Calculated properties

formula, case, theory, remark, "EB(Zn 2p3/2) (adsorbate-free surface E_vac = 0, calibrated to one experimental line) [eV]"
hydroxyl-terminated wurtzite ZnO(0001) with bridging OH at a surface density of 5.6 nm⁻², "surface Zn atom (bonded to 4 O; 1.3 Å below the adsorbate-free surface's top heavy atom; one of 3 alike) beside intact adsorbed SiHCl3, adsorption density 0.92 nm⁻²", HSE06 ΔSCF on r2SCAN+rVV10 geometries, "its lab check passed, but had no case like this; the slab has an unscreened polarization field; the slab's own field lowers the top's lines by roughly 0.2 eV against the substrate's; its calibration, in a metal, may not carry over; at best metastable, as a reacted form is lower; a bond of the surface opens", 1024.77